Task: estimate the r²SCAN result for a Ga atom (bonded to 4 O; 3.80 Å from the defect) at an O vacancy (charge +2; the missing O was bonded to 2 Ga and 1 Zn; nearest metals Ga at 2.3 Å, Ga at 2.5 Å, Ga at 2.6 Å, Zn at 3.1 Å and Ga at 3.4 Å) in amorphous Ga-Zn-O with Ga:Zn = 2:1 (remark: such values missed their lab check; a learned potential made the glass).
Answer: ⁷¹Ga quadrupole coupling C_Q (eQV_zz/h) -15.9 MHz and η (EFG) 0.87

Q: What does PBEsol ΔSCF on r2SCAN+rVV10 geometries give for a C atom (in C11H19O2; bonded to O and 2 C; one of 2 alike) of reacted 2,2,6,6-tetramethyl-3,5-heptanedione (enol) (split into C11H19O2 (on Zr) and H (on O)) on surface-hydroxylated m-ZrO₂(1̄11) (4.5 OH_br/nm²) (coverage = 0.56/nm2) (remark: its lab check passed, but had no case like this; other products may be lower; less sure, as electrons probably drifted into a level that the hole pulls down)?
A: The binding energy Eb of the carbon 1s level with respect to the vacuum level of the surface without adsorbates (calibrated to one measured line) is 291.45 eV.

Task: estimate the PBEsol on r2SCAN+rVV10 geometries result for a substrate-free ZrO₂ film with a thickness of 6 cation layers, cut parallel to the (010) plane of the polar Pca21 crystal (polar c direction, nothing adsorbed, each 54 Å² 2×1 cell with 1 O vacancy and 2 Y in place of Zr, Y in the second cation plane from the top) (remark: not checked against measurements; the doped film is only metastable).
Answer: dopant solution energy (bixbyite Y₂O₃ consumed, monoclinic ZrO₂ formed) -0.014 eV per Y and vacuum-level step change ΔΔE_vac (doped minus undoped, dopant side minus opposite side) 0.28 eV

Q: What does r2SCAN on r2SCAN+rVV10 geometries give for a C atom (in C11H24N3Zr; bonded to 3 H and N; one of 5 alike) of reacted ZrCp(NMe2)3 (turned into C11H24N3Zr (with H from the slab, on Hf and O)) on surface-hydroxylated m-HfO₂(001) (7.6 OH_br/nm²) (coverage = 0.95/nm2) (remark: other products may be lower)?
A: The ground-state Bader charge of C is 0.48 e, the Bader charge on C in the core-hole state, including the charge of the hole is -0.73 e, the change in adsorbate Bader electron population from the ground state to the core-hole state (overestimates electron transfer) is 0.19 and the difference between the highest and lowest initial-state C 1s shifts of like atoms is 0.90 eV.

Task: estimate the rev-vdW-DF2//r2SCAN+rVV10 result for the reaction O-Sn(iPr)(NMe2)2* + H2O → O-Sn(iPr)(NMe2)(OH)* + HNMe2 (co-reactant's ligand exchange; following O-H* + Sn(iPr)(NMe2)3 → O-Sn(iPr)(NMe2)2* + HNMe2; the grafted Sn is bonded to one O of the surface) on α-cristobalite SiO2(101) with 4.9 single silanols per nm² (1.63 nm² cell) (remark: not checked against measurements).
Answer: E(pre-reaction complex) − E(surface) − E(gas-phase reactant) -0.65 eV, E_rxn (non-interacting reactants to non-interacting products) -0.06 eV, E(separated products) − E(separated reactants) at the best site found -0.28 eV, ΔE_rxn from separated reactants to products still adsorbed on the surface -0.71 eV and ΔE_des (gaseous product) 0.65 eV

Q: What does r²SCAN give for a Ga atom (bonded to 5 O at 1.91 to 1.99 Å) in amorphous Ga-Zn-O with Ga:Zn = 1:2 (pristine structure from quench run 6) (remark: such values missed their lab check; a learned potential made the glass)?
A: The ⁷¹Ga quadrupole coupling C_Q (eQV_zz/h) is 10.6 MHz and the η (EFG) is 0.48.

Task: estimate the r²SCAN result for Ga in solid solution in niobium disilicide [P6₂22, no. 180] (chemical potentials bounded by the elemental phases or spontaneous vacancy formation, competing compounds not considered) (remark: not checked against measurements).
Answer: equilibrium activation energy for diffusion by the interstitial mechanism, relative to its most stable site (Nb-rich limit) 4.57 eV and equilibrium activation energy for diffusion by the interstitial mechanism, relative to its most stable site (Si-rich limit) 3.77 eV

Task: estimate the GGA-PBEsol result for adsorbed atomic Cl on the (111) surface of Co [Fm-3m] (unreconstructed, with the B step (close-packed, with a triangular microfacet), on the vicinal (332) surface with terraces 11.3 Å wide, one Cl per 7.3 Å of step, with Cl at the step, in an fcc hollow, bonded to 2 Co of the step's edge and 1 Co of the terrace) (remark: not checked against measurements).
Answer: energy relative to the most stable terrace site -0.28 eV

Q: What does r2SCAN molecular dynamics give for the recoil ejection of F from the surface of initially bare α-Al2O3(0001), then modified (O replaced by 2 F: 2.9 per nm²) (kick along the outward normal to the F atom, which has 2 F-Al bonds to the surface and lies 0.32 Å below the highest atom, 1.37 nm² cell at 0 K, one trajectory after a recoil of 10.07 eV) (remark: the fragment may still share charge with the slab where its flight was stopped)?
A: The outward normal displacement of F at t = 5.44 fs is 0.54 Å, the outward normal displacement of F at t = 11.45 fs is 1.07 Å, the outward normal displacement of F at t = 17.13 fs is 1.51 Å, the outward normal displacement of F at t = 24.88 fs is 2.05 Å, the outward normal displacement of F at t = 33.71 fs is 2.57 Å and the outward normal displacement of F at t = 41.86 fs is 3.01 Å.

Task: estimate the r2SCAN on r2SCAN+rVV10 geometries result for an N atom (bonded to 2 C and Ta, and to Ti of the surface; one of 2 alike) of intact adsorbed Ta(NtBu)(NEt2)3 on bare C54-phase TiSi₂(001) (coverage = 0.64/nm2) (remark: the thin slab distorts; the surface is metastable, as it has a lower form; partly dissociated, with a bond stretched by over 18%; at best metastable, as a reacted form is lower; a bond of the surface opens).
Answer: ground-state Bader charge of N -1.28 e, Bader charge on N in the core-hole state, including the charge of the hole -1.20 e, change in adsorbate Bader electron population from the ground state to the core-hole state (overestimates electron transfer) 0.63 and difference between the highest and lowest initial-state N 1s shifts of like atoms 0.10 eV

Q: What does LDA give for rock-salt-structured CaO with Ca-site Be substitution (1 in 16 f.u.) (R3m phase, no external stress, a ≤ b ≤ c in pseudocubic notation) (remark: not checked against measurements; includes local shifts around the defects)?
A: The mean polar displacement Δ_Ca along a is 0.030 Å, the average polar displacement of Ca along b is 0.030 Å, the site-averaged Ca polar displacement δc is 0.030 Å and the P_ionic from formal oxidation states is 14.0 μC/cm2.

Task: estimate the r2SCAN+rVV10 result for rock-salt MgO with 4 Y for Mg and 2 Mg vacancies in 16 formula units (lowest arrangement found, stress-free, space group C2, pseudocubic axes a ≤ b ≤ c) (remark: this method missed its lab check).
Answer: a-axis soft-mode frequency 407 cm-1, soft-mode wavenumber along b 93 cm-1, soft TO mode frequency for E ∥ c 93 cm-1, soft-mode dielectric strength normalised to the sum over all polar phonons (E ∥ a) 0.10, Δε_soft/ε_ion along b 0.19 and soft-mode fraction of the ionic dielectric constant along c 0.19

Task: estimate the HSE result for In on Sn's site next to Sb on Sn's site in rutile SnO2 [P42/mnm] (in its lowest form at each charge) (remark: not checked against measurements).
Answer: hydrostatic strain-induced shift in formation energy for charge state q = 0 at ΔV/V = -1.5% 24 meV, hydrostatic strain-induced shift in formation energy for charge state q = 0 at ΔV/V = +1.5% -25 meV, formation energy at -2% (001) biaxial strain relative to the unstrained crystal, q = 0 26 meV, formation energy at +2% (001) biaxial strain relative to the unstrained crystal, q = 0 -32 meV, formation energy change ΔE_form of the defect in charge state 0 (uniaxial stress ∥ [100], -1% strain) 2 meV and formation energy change ΔE_form of the defect in charge state 0 (uniaxial stress ∥ [100], +1% strain) -3 meV

Q: What does RPBE on r2SCAN+rVV10 geometries give for a short-circuited TaC(111)/Zn₀.₆₇Mg₀.₃₃O(0001)/TaC(111) capacitor with a wurtzite film and C-terminated electrodes (8 cation layers thick, ordered alloy with minority cations in zigzag chains, rock-salt TaC strained to match the film, abrupt interfaces, single domain) (remark: the same calculation in r2SCAN+rVV10 missed its lab check; a band edge is near the Fermi level in r2SCAN+rVV10, so carriers may spill into the film; includes any change in the interface's bonding)?
A: The change in electron barrier height on polarisation reversal (pointing away from the electrode minus towards it) is -1.81 eV.

Q: What does r2SCAN+rVV10 give for a Cl atom (in Cl5W; bonded to W; Cl-W 2.37 Å) of reacted WCl6 (split into Cl5W (on Co and Si) and Cl (on Si)) on bare CoSi2(111), ending in a Si-Co-Si trilayer (coverage 0.91 per nm²) (remark: other products may be lower)?
A: The Δz above the uppermost heavy atom of the adsorbate-free surface is 4.3 Å.

Task: estimate the PBEsol on rescaled r2SCAN geometries result for fluorine in an interstitial position in AlTa₂C [P6₃/mmc, no. 194] (p(F₂) = 1 bar, compound formation neglected) (remark: not checked against measurements; beyond the dilute limit, so only a formal value).
Answer: base-10 logarithm of the solid solubility of fluorine at 100 °C in atoms per matrix atom 24.6, base-10 logarithm of the solid solubility of fluorine at 400 °C in atoms per matrix atom 11.7 and base-10 logarithm of the solid solubility of fluorine at 800 °C in atoms per matrix atom 5.8

Task: estimate the harmonic transition-state theory on optB88-vdW//rev-vdW-DF2 result for the surface step SiH₃N(CH₃)₂* → SiH₂N(CH₃)₂* + H* on the Ni termination of δ-Ni₂Si(100) (cell axes b < a < c) covered beforehand with 2.9 PF₃ per nm² (surface cell area 1.05 nm²) (remark: the same calculation in rev-vdW-DF2 missed its lab check on clean surfaces' barriers; the layer rearranges into a higher form than its reference, and a lower one may exist; may be too fast, as any rise to the separated fragments isn't counted).
Answer: decadic logarithm of the reactive sticking coefficient at 300 °C in the absence of blocking by the layer 0.0

Task: estimate the r²SCAN result for a vacancy–tin defect pair (V(As)–Sn(Ga)) in gallium monoarsenide (total magnetization (μB): 0 for q = +2, 1 for q = +1) (remark: one charge is never the lowest (negative U); such values missed their lab check).
Answer: Franck–Condon relaxation energy in charge state +2 after a vertical transition from charge state +1 0.33 eV, HR factor, q = +2, starting at the q = +1 geometry 29, effective vibrational energy ħΩ of the charge +2 state along the +2/+1 configuration coordinate 11 meV, Franck–Condon relaxation energy in charge state +1 after a vertical transition from charge state +2 0.46 eV, HR factor, q = +1, starting at the q = +2 geometry 35 and effective vibrational energy ħΩ of the charge +1 state along the +2/+1 configuration coordinate 13 meV

Task: estimate the DD-PBE0 on HSE06 geometries result for interstitial H next to interstitial H in alpha-quartz GeO2 [P3121] (charge +1, spin 1/2, about C1 symmetry, nucleus: H with 1 O at 0.98 Å, part of the defect, 2.81 Å from the atom with the most spin) (remark: this charge is never the stable one).
Answer: ¹H isotropic hyperfine coupling constant 25.2 MHz, axial component b of the ¹H hyperfine tensor (with A∥ = a + 2b) 6.23 MHz and spin density integrated over the atom's Voronoi cell 0.018 electrons

Task: estimate the B2GP-PLYP-D3(BJ)//ωB97X-D3(BJ) result for the gas-phase dissociation VCpF → VF + Cp (remark: not checked against measurements).
Answer: bond dissociation energy (BDE) at 0 K 4.66 eV

Task: estimate the GGA-PBEsol result for the band of the antisymmetric C-H stretch of CH3 bonded to Al (2 modes per cell) at the reacting site after the step AlMe3 → AlMe2* + Me* on O/Ru(0001) at θ = 1/4 ML, hcp hollow sites, (2×2) (cell area 1.0 nm²) (remark: the product may have lower forms).
Answer: average length of the stretching bonds 1.104 Å

Task: estimate the r2SCAN-D4//ωB97X-D3(BJ) result for the exchange reaction SnCl₄(g) + GeH₄(g) → SnHCl₃(g) + GeH₃Cl(g) (remark: not checked against measurements).
Answer: activation enthalpy at 298 K relative to the separated reactants on the singlet surface 130.4 kJ mol⁻¹

Task: estimate the r2SCAN+rVV10 result for layered hexagonal (held flat) AlN with Mg on 16.7% of the cation sites and Zr on 16.7% of the cation sites (clamped to the wurtzite phase's (0001) plane at +2% biaxial strain, one quasi-random Al32Mg8Zr8N48 cell).
Answer: crystal volume per cation-sublattice site 21.05 Å³, ratio of the c to the a lattice parameter 1.343 and mean in-plane stress (tensile positive) -13.7 GPa

Q: What does r2SCAN+rVV10 give for the band of the bend of CH bonded to two C and Cu (mixed with the C-C stretch of CH bonded to two C and Cu; the 4th highest in wavenumber of 8 such; 2 modes per cell) at the reacting site after the step RuCp2 → Ru(C5H5)* + C5H5* on clean Cu(111) (cell area 0.9 nm²) (remark: the product may have lower forms)?
A: The contrib. of named motion to band is 34 %.

Q: What does r2SCAN+rVV10//rev-vdW-DF2 give for the reaction Ti(CH3)2(Cp)* → Ti(CH3)2* + (Cp)* on N/Ti-terminated TiN(100) (remark: this method puts whole depositions too far uphill)?
A: The ΔEr (each adsorbed species calculated separately) is 1.16 eV.

Task: estimate the harmonic transition-state theory on optB88-vdW//rev-vdW-DF2 result for Si₃H₈* → SiH₃SiH₂* + SiH₃* on the (100) face of CoSi, Co/Si-terminated, with 8.5 Cl nm⁻² preadsorbed (surface cell area 1.17 nm²) (remark: the same calculation in rev-vdW-DF2 missed its lab check on clean surfaces' barriers; the surface itself rearranges; the layer rearranges into a higher form than its reference, and a lower one may exist; no saddle, and the path may rise further).
Answer: log10(k_rev/s⁻¹) at 300 °C, per site at unit coverages 9.4

Q: What does rev-vdW-DF2 give for the band of the wag of GeH2 bonded to two Ge (mixed with the bend of SiH bonded to Ge and two Si; one mode per cell) at the reacting site after the step Ge2H6(g) → Ge2H5* + H* (at the two atoms of one dimer (bare Si and bare Ge)) on otherwise H-passivated Si(001)-(2×1) surface (cell area 2.4 nm²) (remark: not checked against measurements; the product may have lower forms)?
A: The IR intensity per cell with the field normal to the surface is 21 km/mol.

Task: estimate the ωB97M-V//ωB97X-D3(BJ) result for the gas-phase dissociation Cu(OH)(iPr-amd) → Cu(iPr-amd) + OH (iPr-amd: N,N'-diisopropylacetamidinato) (remark: not checked against measurements).
Answer: bond dissociation energy (BDE) at 0 K 3.17 eV

Task: estimate the LAK ΔSCF on r2SCAN geometries result for an O atom (neighbours In at 2.09 Å (which has 5 O), In at 2.16 Å (5 O), In at 2.23 Å (5 O), In at 2.25 Å (6 O); 2.48 Å from the defect) at an O vacancy holding one H (charge +1; as H on metal; the missing O was bonded to 3 In and 1 Zn; nearest metals Zn at 2.0 Å, In at 2.1 Å, In at 2.2 Å, In at 2.8 Å and In at 3.5 Å) in amorphous In-Zn-O with In:Zn = 2:1 (remark: not checked against measurements; a learned potential made the glass; without the cell's charged background, about 0.2 eV higher per unit of positive charge).
Answer: O 1s BE shift vs. mean O BE of the defect-free film 0.59 eV

Q: What does ωB97M-V/SMD//B3LYP-D4 give for the aqueous cleavage of the Si-N bond of Si(NH2)F2-NHSiH3 (a cluster model of silicon nitride) by H2F3⁻ (3 further explicit waters, etchant at 1 mol/L, associative path) (remark: this method missed its lab check)?
A: The ΔE_elec of the adduct intermediate Int3 vs. separated reactants is -122.4 kJ mol⁻¹, the 3-H-transfer TS4 electronic energy relative to the reactant asymptote is -83.5 kJ mol⁻¹, the relative electronic energy of intermediate 4 (adduct, separated reactants = 0) is -168.9 kJ mol⁻¹, the electronic energy ΔE of transition state 5 (Si–N scission) with respect to the free reactants is -130.6 kJ mol⁻¹ and the electronic energy of the product complex relative to the isolated reactants is -199.9 kJ mol⁻¹.

Task: estimate the rev-vdW-DF2 result for AlI₃* dissociation into AlI₂* and I* on Al-terminated Al₃Ti(110) with 8.6 preadsorbed Br atoms per nm² (surface cell area 1.4 nm²) (remark: this method missed its lab check on clean surfaces' barriers; the layer has a lower arrangement that the search missed; the surface itself rearranges; counts from the reactant's rearranged layer; the top may be too high, as its layer is in a higher form than the reactant's; may include a further rebuilding of the surface).
Answer: Ea,app (from the gas-phase reactant) 0.81 eV

Task: estimate the ωB97X-D3(BJ) result for gaseous P(SiMe3)Cl2 (name: dichloro(trimethylsilyl)phosphine).
Answer: interatomic distance d(P-Si) 2.273 Å, P(center)–Cl(ligand) distance 2.065 Å, Cl–P–Cl valence angle 102 deg and Cl–P–Si interatomic angle 96 deg